Simulation summary

clean (100) surface of TiN, reaction [C4H9S]* + Co(CO)3(NO) → [C4H9S]Co(CO)2(NO)* + CO at a full inhibitor layer of butanethiol (bound by BuSH → C4H9S* + ½ H2; 5.6 per nm²), 1.78 nm² supercell; optB88-vdW//r2SCAN+rVV10 (remark: not checked against measurements; other bonds change too; the reference layer relaxed to a lower form); net reaction energy with reactants and products at infinite separation: 2.28 eV